First-principles data

compound	space group	system	theory	remark	defect formation enthalpy ΔHf [eV]
Mg2ZnO3	P-3m1	neutral interstitial H atom (H_i), 48-site supercell, all Δμ = 0 relative to the elemental phases	r²SCAN	-	3.45
gray As	-	neutral vacancy (V_As), 32-site supercell, all Δμ = 0 relative to the elemental phases	PET-OMat-S (machine-learned potential)	-	1.33
CaO	I4/mmm	neutral interstitial Li atom (Li_i), (001) biaxial strain ε = +3%, 32-atom cell, O-rich limit	PBEsol+D3(BJ)	doubtful: it includes the strain energy of another functional's geometry	2.00
K3TaNb2O9	Amm2	neutral Nb vacancy (V_Nb), 30-site supercell, all Δμ = 0 relative to the elemental phases	r²SCAN	doubtful: it includes the strain energy of another functional's geometry	15.01
ordered Al0.5Ga0.5P0.25Sb0.75	Amm2	neutral interstitial Li atom (Li_i), 32-site supercell, all Δμ = 0 relative to the elemental phases	PET-OMat-S+D3(BJ) (machine-learned potential)	-	-0.58
ordered Mg0.5Zn0.5O	P-3m1	neutral Mg-on-Zn antisite defect (Mg_Zn) (site 1 of 2), 48-site supercell, all Δμ = 0 relative to the elemental phases	GGA-PBEsol	-	-2.93
Nb2Cr2CN	P2_1/m	neutral interstitial H atom (H_i), 24-site supercell, all Δμ = 0 relative to the elemental phases	r²SCAN	-	0.12
ordered In0.625Ga0.375N	P-4	neutral In vacancy (V_In) (site 4 of 4), 32-site supercell, all Δμ = 0 relative to the elemental phases	SevenNet-l3i5 (machine-learned potential)	-	5.94
BeCdZn2S4	P3m1	neutral Cd vacancy (V_Cd), 32-site supercell, all Δμ = 0 relative to the elemental phases	SevenNet-l3i5 (machine-learned potential)	-	2.89
Be4CuAl	Cm	neutral Be-on-Al antisite defect (Be_Al), (110) biaxial strain ε = -4.5%, 36-atom cell, relative to the pure elements	GGA-PBE	-	-0.22
Si2N2O	Cmc21	neutral Si vacancy, 30-atom cell, from the pure elements	RPBE	doubtful: it includes the strain energy of another functional's geometry	12.15
ordered Hg0.5Zn0.5S	Cm	neutral Hg-on-Zn antisite defect (Hg_Zn) (site 1 of 3), 36-site supercell, all Δμ = 0 relative to the elemental phases	revTPSS	doubtful: it includes the strain energy of another functional's geometry	1.26
Ti2PtNiSi2	Pmn21	neutral Si vacancy (next to 3 Ni, 1 Pt and 5 Ti), 24-atom cell, from the pure elements	r²SCAN	-	3.80
NbMo3S8	Pmm2	neutral S vacancy (V_S) (site 4 of 4), 24-site supercell, all Δμ = 0 relative to the elemental phases	PET-MAD-S 1.6 (machine-learned potential)	doubtful: it includes the strain energy of another functional's geometry	2.98
wurtzite BN	-	neutral N self-interstitial (N_i), 36-atom host supercell, N-rich regime	PET-OMat-S (machine-learned potential)	-	8.35
MoFe2Al	I4/mmm	neutral Al vacancy (V_Al), 32-site supercell, all Δμ = 0 relative to the elemental phases	SevenNet-l3i5 (machine-learned potential)	doubtful	2.74
Al3N2As	Imm2	neutral As-on-N antisite defect (As_N), 30-site supercell, all Δμ = 0 relative to the elemental phases	PBE+D3	doubtful: it includes the strain energy of another functional's geometry	2.97
ordered Na0.75Li0.25AlO2	C2	neutral O vacancy (V_O) (site 3 of 4), 32-site supercell, all Δμ = 0 relative to the elemental phases	MACE-MPA-0 (machine-learned potential)	-	6.55
Al6P5As	Pmm2	neutral interstitial H atom (H_i), 24-site supercell, all Δμ = 0 relative to the elemental phases	DFT-LDA	doubtful: it includes the strain energy of another functional's geometry	1.52
Zr2As3Se	P4mm	neutral As vacancy (8-fold site), 24-atom cell, from the pure elements	GGA-PBE	-	0.52
MoN	P63/mmc	neutral Mo vacancy (site 2 of 2), 32-atom cell, N-rich	PET-MAD-S 1.6 (machine-learned potential)	-	-1.16
ordered In0.5GaAl0.5Se3	R3	neutral Ga vacancy (V_Ga) (site 2 of 2), 30-site supercell, all Δμ = 0 relative to the elemental phases	GGA-PBEsol	-	3.50
Ta4N5	I4/m	neutral N vacancy (5-fold site), 36-atom cell, Ta-rich	GGA-PBEsol	-	0.59
MoGeSi	I4mm	neutral interstitial C atom (C_i), 27-site supercell, all Δμ = 0 relative to the elemental phases	GGA-PBE	-	3.75